At the level of a mean-field microkinetic model on RPBE//rev-vdW-DF2 (worse than guessing on published processes), thermal ALD of ScSi on Sc/Si-terminated ScSi(010) (axes c < a < b) from Sc(Me-amd)Cp2, then Si3H8 (doses: 10 Pa for 2 s then 100 Pa for 10 s, with 5 s purges, Me-amd: N,N'-dimethylacetamidinate) (remark: this model missed its lab check; the model has no silicide that is richer in Si; the precursor already loosens a ligand as it lands; the model has no sink for the precursor's carbon, so any that stays limits growth; no growth of ScSi; that may be false, as this functional puts deposition too far uphill) shows a net Sc growth per cycle (100 °C) of 0.00 atoms/nm², a net Sc growth per cycle (200 °C) of 0.00 atoms/nm², a net Sc growth per cycle (300 °C) of 0.00 atoms/nm² and a net Sc growth per cycle (400 °C) of 0.00 atoms/nm².